Simulation summary

At the LDA level, FeCo$_{3}$Ni$_{3}$ in I4mm, tetragonal shows a formation energy per atom of 0.00 eV atom⁻¹.
At the HSE level, Nb5VRhNi in Pmm2 shows a formation energy per atom of -0.19 eV atom⁻¹.
According to r²SCAN, LaPdPtGe$_{2}$ in C2, monoclinic has a formation energy per atom of -0.93 eV atom⁻¹.
According to GAM, La2CoIn8 in P4/mmm has a formation energy per atom of -0.25 eV atom⁻¹.
According to r²SCAN, Nb$_{2}$SC MAX phase has a formation energy per atom of -0.98 eV atom⁻¹.
At the TPSS level, MgCd2ZnTe4 in P3m1 (remark: doubtful: it includes the strain energy of another functional's geometry) shows a formation energy per atom of -0.52 eV atom⁻¹.
According to OFR2, Pb$_{3}$Cd$_{2}$Se$_{2}$Te$_{3}$ in Immm, orthorhombic (remark: doubtful: it includes the strain energy of another functional's geometry) has a formation energy per atom of -0.46 eV atom⁻¹.
According to HSE, IrCo$_{5}$Al$_{6}$ in Cmmm, orthorhombic has a formation energy per atom of -0.57 eV atom⁻¹.
According to PET-OMAD-S+D3(BJ) (machine-learned potential), BeZn$_{3}$S$_{3}$Se in Cm, monoclinic has a formation energy per atom of -0.84 eV atom⁻¹.
At the TM level, Pd3Al7 in Im-3m shows a formation energy per atom of -0.45 eV atom⁻¹.
According to vdW-DF2, Ta$_{2}$Pt$_{2}$GeSi in Pmc2$_{1}$, orthorhombic has a formation energy per atom of -0.29 eV atom⁻¹.
According to GGA-PBEsol, Au$_{3}$CuS$_{2}$ in I4$_{1}$/amd, tetragonal has a formation energy per atom of -0.01 eV atom⁻¹.
According to r²SCAN, Rh2NiAl4 in R-3m has a formation energy per atom of -0.87 eV atom⁻¹.
According to HSE, Y3Sc2GaN6 in Pmm2 has a formation energy per atom of -1.57 eV atom⁻¹.
According to MACE-MPA-0 (machine-learned potential), Ni$_{4}$Cu$_{3}$Zn in I4/mmm, tetragonal has a formation energy per atom of -0.01 eV atom⁻¹.
According to HSE, Sr$_{3}$PbCu$_{2}$O$_{6}$ in P$\bar{1}$, triclinic (P$\bar{1}$ ordering, 44% unlike pairs) has a formation energy per atom of -1.72 eV atom⁻¹.